Compound & Symmetry & System & Method & Remark & Result & experiment \\
\hline
stannite Cu$_2$ZnSiS$_4$ & - & substitutional gold on the zinc site, 1 in 4 & mTASK & - & calculated widest gap near the Fermi level 2.443 eV; calculated gap between filled and empty levels 0.000 eV & undoped Cu2ZnSiS4 (wurtz-stannite, Pmn21): band gap = 2.97 eV (300 K, indirect) \\
ordered In$_{0.75}$Ga$_{0.25}$P & I$\bar{4}$2m, no. 121 & neutral gallium-on-indium antisite defect (site 1 of 2), 32-atom cell, from the pure elements & r2SCAN+SOC & doubtful: it includes the strain energy of another functional's geometry & defect formation energy -0.03 eV & - \\
AgAu$_3$In$_4$O$_8$ & R$\bar{3}$m, no. 166 & - & HSE06 hybrid DFT & - & volume 14.8 Å³ per atom & - \\
Ge$_8$S$_3$Se$_3$Te$_2$ & Cm, no. 8 & - & HSE06 hybrid DFT & - & calculated widest gap near the Fermi level 1.267 eV; calculated gap between filled and empty levels 1.267 eV & - \\
AuCu$_2$Sn$_3$ & R$\bar{3}$, no. 148 & (11$\bar{2}$0)-oriented surface, 7.3 Å film & HSEsol & doubtful: it includes the strain energy of another functional's geometry & surface energy 0.89 J/m² & - \\
Y5Ag & P4/mmm & - & DFT (PBEsol) & without LO-TO splitting & top optical phonon 134 cm⁻¹ & - \\
CaZnOS & P6$_3$mc, no. 186 & (11$\bar{2}$0)-oriented surface, 9.3 Å film & r2SCAN meta-GGA & - & surface energy 0.83 J/m² & - \\
AgVO3 & P1 & Au substituting for Ag (site 2 of 4), 1 in 8 & HSE06 hybrid DFT & - & calculated widest gap near the Fermi level 2.508 eV; calculated gap between filled and empty levels 2.508 eV & - \\